Calculated properties

1. Hf1 O6 Sr2 Zr1 (No. 127): DFT-PBE (remark: doubtful: it includes the strain energy of another functional's geometry) E − E(I4/m ordering) 0.354 meV/atom
2. Hf1 O6 Sr2 Ti1 (No. 127): PBE+U (remark: doubtful: it includes the strain energy of another functional's geometry) E − E(I4/m ordering) 2.121 meV/atom
3. O6 Sr2 Ti1 Zr1 (No. 127): PBE+U (remark: doubtful: it includes the strain energy of another functional's geometry) E − E(I4/m ordering) 6.602 meV/atom